Simulation summary

Al₂Ga₂BP₅ (space group Cm, #8), neutral Va_Ga defect (site 1 of 2), vs. pure elements, 30 atoms/cell | PBE+D3(BJ) (remark: doubtful: it includes the strain energy of another functional's geometry) | formation energy: 4.07 eV
Zr4C3N (space group Pm-3m) | rev-vdW-DF2 | formation energy: -1.27 eV/atom
PbFCl-type SrFCl, S_Cl defect, 1 out of 8 | PBEsol+D3(BJ) | net spin moment of the cell: 1 μB | largest spin moment on one atom: 0.705 μB
NbTaHfC₃(010) surface (space group Imm2, #44), t_film = 6.7 Å | PBE (remark: doubtful: it includes the strain energy of another functional's geometry) | surface energy: 1.61 J/m2
InTe (space group P63/mmc), sheet, 2 layers | r2SCAN+rVV10 | hole mass (harmonic mean over directions): 2.002 m_e
FeZr₂ (space group I4/mcm, #140) | PBE | density of states within about 0.2 eV of the Fermi level: 0.967 states/eV per atom
LiAg3 (space group I4/mmm), (100) surface, 6.0 Å film | WC | work function: 4.05 eV
ScAlN2 (space group Pna21), neutral Al vacancy, 32-atom cell | PBE | net spin moment of the cell: 3 μB | largest spin moment on one atom: 0.425 μB
monoclinic GaTe (space group C2/m), sheet, 2 layers | PET-OMAD-S+D3(BJ) (machine-learned potential) | cleavage energy: 0.52 J/m2
Bi₃Cs₁₂Sb (space group Pm-3m, #221) | PBE | density: 4.574 g/cm³ | mean distance to the nearest neighbour: 4.090 Å | lattice constant a: 9.476 Å | mean distance from Sb to its 8 nearest neighbours: 4.077 Å | mean distance from Bi to its 8 nearest neighbours: 4.112 Å
Cd2SSe (space group R-3m), (11-20) surface, 3.9 Å film | PBE | ionization energy: 5.32 eV
SiAl7 (space group P4/mmm), Hg substituting for Si, 1 in 8 | r2SCAN | density of states within about 0.4 eV of the Fermi level: 0.379 states/eV per atom